Computed values

formula & symmetry & system & functional & remark & maximum atom-resolved spin moment [μ_B] & experiment \\
\hline
P$_2$S$_6$V & R3 & sheet, layer count 2 & HSE06+D3(BJ) & doubtful: differences from other cells or methods may come from unequal k-meshes, smearings or other settings & 1.152 & - \\
Ba$_8$O$_{22}$V$_7$ & R-3m & - & r2SCAN+D3(BJ)-ATM & - & 1.766 & - \\
EuO$_8$RbS$_2$ & C2/c & - & DFT-r2SCAN & - & 5.882 & - \\
perovskite CrInO$_3$(001) slab & - & 5.2 Å slab & LDA+U & not the ground state & 2.826 & - \\
MgFe2O4 & P2/m & - & WC & doubtful: a label or description may not fit the structure that was computed & 3.464 & MgFe2O4 (spinel, Fd-3m): ordered moment = 2.48 μB (for Fe, Fe3+ on octahedral B site, 14 mol% Mg on A sites, neutron diffraction) \\
In$_3$S$_6$Sb & P2$_1$/m & Si$_{Sb}$ defect, 1 out of 4 & DFT-PBEsol & doubtful: this method may have relaxed the cell to another structure than the given one & 0.209 & - \\
Rb2CoO3 & Cmce & - & DFT-HSE06 & not the ground state & 3.146 & - \\
BiInS$_4$Zn & Imma & neutral v$_{Zn}$ defect, supercell of 28 atoms & DFT (LDA) & - & 0.000 & - \\
stannite copper iron tin sulfide(100) slab & - & 5.4 Å slab & HSE03 & not the ground state & 3.405 & - \\
Br$_4$Cl$_2$MnTl$_2$(101) slab & I4/mmm & 17.1 Å slab & DFT-r2SCAN & - & 3.094 & - \\
rhombohedral perovskite LAO & - & W$_{Al}$ defect, 1 out of 8 & r2SCAN+D3(BJ)-ATM & doubtful: differences from other cells or methods may come from unequal k-meshes, smearings or other settings & 1.429 & - \\
BCo$_6$Sn$_2$(111) slab & Fm-3m & 8.6 Å slab & DFT-HSE06 & - & 1.944 & - \\
F$_8$Ni$_2$Pt & C2/m & - & DFT-r2SCAN & not the ground state & 1.742 & - \\
TlCdCrCl6 & P312 & - & HSE12 & - & 2.901 & - \\
CoF$_8$Mg$_2$Zn & P-1 & - & DFT (LDA) & - & 2.603 & - \\
iridium tetrafluoride(100) slab & Fdd2 & 7.0 Å slab & DFT-HSE06 & - & 1.536 & - \\